Calculations on a H interstitial defect adjacent to interstitial O in monoclinic gallium sesquioxide (ground-state structure at each charge state q) with HSE (remark: the pair may not be bound; the supercell may bias an open shell's anisotropy; not checked against measurements) yield a gradient of formation energy against tensile biaxial strain, (001) plane, charge +2, p-type limit (E<sub>F</sub> at VBM) of -184 meV/% and a formation energy change per unit tensile strain under [100] uniaxial stress, q = +2, E<sub>F</sub> at the valence band maximum of -35 meV/%.
Calculations on interstitial O in baddeleyite-type hafnium(IV) oxide (ground-state structure at each charge state q) with DD-r2SCAN (remark: the supercell may bias an open shell's anisotropy; not checked against measurements) yield a gradient of formation energy against tensile biaxial strain, (001) plane, charge +1, p-type limit (E<sub>F</sub> at VBM) of -24 meV/% and a formation energy change per unit tensile strain under [100] uniaxial stress, q = +1, E<sub>F</sub> at the valence band maximum of -23 meV/%.
With HSEsol, we obtain for Ga on Zn's site next to Zn on Ga's site in InGaZnO4 (space group P2/m) (with its cations ordered, in its lowest form at each charge) (remark: the supercell may bias an open shell's anisotropy; not checked against measurements) a gradient of formation energy against tensile biaxial strain, (001) plane, charge +1, p-type limit (E<sub>F</sub> at VBM) of 32 meV/% and a formation energy change per unit tensile strain under [100] uniaxial stress, q = +1, E<sub>F</sub> at the valence band maximum of 4 meV/%.
With DD-r2SCAN, we obtain for N substituting for O adjacent to a missing Al atom in θ-aluminum(III) oxide (space group C2/m, No. 12) (ground-state structure at each charge state q) (remark: the supercell may bias an open shell's anisotropy; not checked against measurements) a slope of the defect formation energy versus biaxial strain in the (001) plane (tensile positive) for charge state 0 of 92 meV/% and a strain derivative of the defect formation energy under uniaxial tension along [100], charge state 0 of 40 meV/%.
Calculations on Cu substituting for Hf in hafnium zirconate (space group Pc, No. 7) (ordered phase of the alloy, minimum-energy defect configuration at each q) with r²SCAN (remark: the supercell may bias an open shell's anisotropy; not checked against measurements) yield a gradient of formation energy against tensile biaxial strain, (001) plane, charge -1, p-type limit (E<sub>F</sub> at VBM) of 36 meV/% and a formation energy change per unit tensile strain under [100] uniaxial stress, q = -1, E<sub>F</sub> at the valence band maximum of 18 meV/%.
With r²SCAN, we obtain for Mn on Si's site in β-Si3N4 (space group P63/m) (in its lowest form at each charge) (remark: the supercell may bias an open shell's anisotropy; not checked against measurements) a slope of the defect formation energy versus biaxial strain in the (001) plane (tensile positive) for charge state 0 of -26 meV/%, a minimum ∂E<sub>form</sub>/∂ε over orientations, uniaxial tension along [100] with lateral relaxation, charge state 0 of -18 meV/% and a strain sensitivity of the defect formation energy under [100] uniaxial tensile stress, signed maximum over orientations (q = 0) of -1 meV/%.
Calculations on As substituting for Si adjacent to F substituting for O in alpha-quartz silicon(IV) oxide (ground-state structure at each charge state q) with HSE (remark: not checked against measurements) yield a gradient of formation energy against tensile biaxial strain, (001) plane, charge -2, p-type limit (E<sub>F</sub> at VBM) of -76 meV/%, a strain sensitivity of the defect formation energy under [100] uniaxial tensile stress, signed minimum over orientations (q = -2, Fermi level at VBM) of -74 meV/% and an upper limit over orientations of the formation energy vs. tensile strain slope, uniaxial stress along [100], charge -2, Fermi energy at the valence band edge of -1 meV/%.
Calculations on F substituting for O adjacent to N substituting for O in cubic diindium trioxide (ground-state structure at each charge state q) with DD-r2SCAN (remark: the supercell may bias an open shell's anisotropy; not checked against measurements) yield a lower bound over defect orientations of the formation energy change per unit tensile biaxial strain in the (001) plane, charge +1, Fermi level at VBM of -73 meV/%, a largest (most positive) strain derivative of the formation energy among defect orientations, (001) biaxial tension, charge state +1, Fermi level at the valence band maximum of -29 meV/%, a strain sensitivity of the defect formation energy under [110] uniaxial tensile stress, signed minimum over orientations (q = +1, Fermi level at VBM) of -52 meV/% and an upper limit over orientations of the formation energy vs. tensile strain slope, uniaxial stress along [110], charge +1, Fermi energy at the valence band edge of 2 meV/%.
Calculations on Cl on O's site next to interstitial H in monoclinic ZrO2 (space group P21/c) (in its lowest form at each charge) with HSE (remark: the supercell may bias an open shell's anisotropy; not checked against measurements) yield a gradient of formation energy against tensile biaxial strain, (001) plane, charge -1, p-type limit (E<sub>F</sub> at VBM) of -264 meV/% and a formation energy change per unit tensile strain under [100] uniaxial stress, q = -1, E<sub>F</sub> at the valence band maximum of -78 meV/%.
With HSEsol, we obtain for a missing Mg atom adjacent to a H interstitial defect in magnesium monoxide (ground-state structure at each charge state q) (remark: the supercell may bias an open shell's anisotropy; not checked against measurements) a lower bound over defect orientations of the formation energy change per unit tensile biaxial strain in the (001) plane, charge +1, Fermi level at VBM of -69 meV/%, a largest (most positive) strain derivative of the formation energy among defect orientations, (001) biaxial tension, charge state +1, Fermi level at the valence band maximum of -14 meV/%, a strain sensitivity of the defect formation energy under [110] uniaxial tensile stress, signed minimum over orientations (q = +1, Fermi level at VBM) of -32 meV/% and an upper limit over orientations of the formation energy vs. tensile strain slope, uniaxial stress along [110], charge +1, Fermi energy at the valence band edge of 0 meV/%.
With DD-r2SCAN, we obtain for Ni substituting for Y in bixbyite yttrium sesquioxide (ground-state structure at each charge state q) (remark: the supercell may bias an open shell's anisotropy; not checked against measurements) a gradient of formation energy against tensile biaxial strain, (001) plane, charge -1, p-type limit (E<sub>F</sub> at VBM) of 70 meV/%, a strain sensitivity of the defect formation energy under [110] uniaxial tensile stress, signed minimum over orientations (q = -1, Fermi level at VBM) of 11 meV/% and an upper limit over orientations of the formation energy vs. tensile strain slope, uniaxial stress along [110], charge -1, Fermi energy at the valence band edge of 46 meV/%.
With DD-r2SCAN, we obtain for Fe substituting for Si in disilicon dinitride oxide (space group Cmc2<sub>1</sub>, No. 36) (ground-state structure at each charge state q) (remark: the supercell may bias an open shell's anisotropy; not checked against measurements) a gradient of formation energy against tensile biaxial strain, (001) plane, charge -1, p-type limit (E<sub>F</sub> at VBM) of -192 meV/% and a formation energy change per unit tensile strain under [100] uniaxial stress, q = -1, E<sub>F</sub> at the valence band maximum of -102 meV/%.